First-principles data

At the r2SCAN level, an O atom (bonded to 1 In, 1 Ga and 1 Zn; 2.97 Å from the defect) at interstitial H (charge +1; as a hydroxyl; nearest metals Zn at 2.5 Å, Ga at 2.6 Å, In at 2.6 Å, Zn at 2.9 Å and In at 3.1 Å) in amorphous InGaZnO4 generated with a cooling rate of 270 K/ps (remark: such values missed their lab check; a learned potential made the glass) shows a ¹⁷O QCC (C_Q) of -3.73 MHz and an EFG asymmetry parameter η of 0.78.
According to ωB97M-V//r2SCAN+rVV10, (1-ethyl-1,4-cyclohexadiene)(ethylbenzene)ruthenium adsorbed on methylated a-SiO2 representing SiOCH, with surface densities of 2.8 nm⁻² for Si-CH3 and 1.4 nm⁻² for OH (supercell area of 1.45 nm²) (remark: not checked against measurements; one patch of a glass that a learned potential made; the slab may have a lower form) has an energy of molecular adsorption, with negative values meaning bound of -1.03 eV.
According to optB88-vdW//rev-vdW-DF2, CHCHCHC* + O* -> CCHCHC* + OH* on Ru (10-11) (remark: not checked against measurements) has a reaction energy E_rxn, non-interacting separate adsorbates of 0.18 eV.
At the ωB97M-V//r2SCAN+rVV10 level, the reaction C4H7O2* + H* → C3H8 + CO2* at a full inhibitor layer of butanoic acid (bound by nPrCOOH + OH* → C4H7O2* + H2O; 5.0 per nm²) on amorphous HfO2 with 6.7 OH per nm² (1.19 nm² cell) (remark: r2SCAN+rVV10 missed its lab check on layers' densities and losses; a product that is written as adsorbed lies loose; one patch of a glass that a learned potential made; other bonds change too) shows a ΔEr (products adsorbed on the surface) of 1.50 eV, a reaction energy with products at infinite separation of 2.00 eV and an energy required to desorb the gaseous product of 0.51 eV.
According to r2SCAN, Au on Si's site next to interstitial Si in diamond cubic Si (space group Fd-3m) (charge -1, C3v symmetry, atom: the defect's Si, with 1 Au and 9 Si as neighbours) has an Einstein frequency along the stiffest axis (all other atoms fixed) of 387 1/cm, a ν̃_E (intermediate-stiffness axis, all other atoms fixed) of 251 1/cm, a lowest principal Einstein frequency of the atom with the rest of the lattice held fixed of 251 1/cm and a highest single-atom vibrational wavenumber in a 64-site cell with one k-point and all other atoms frozen of 383 1/cm.